Calculated properties

Calculations on B<sub>C</sub>-Be<sub>Si</sub> in 4H-SiC (space group P6<sub>3</sub>mc, #186) (4H polytype, charge -2, spin 1/2, on the hexagonal site of Si and the quasi-cubic site of C, about Cs symmetry, nucleus: C with 4 Si at 1.88 to 1.91 Å, 3.08 Å from the atom with the most spin) with HSE06 yield an A<sub>iso</sub>(¹³C) of 15.6 MHz, a dipolar part of the ¹³C hyperfine interaction, (A∥ − A<sub>iso</sub>)/2 of 2.81 MHz, a spin-up minus spin-down electron count in the atom's Voronoi cell of 0.028 electrons, a s-orbital spin population in the atom's PAW sphere of 0.003 electrons and a local p-channel spin population (PAW-sphere projection) of 0.014 electrons.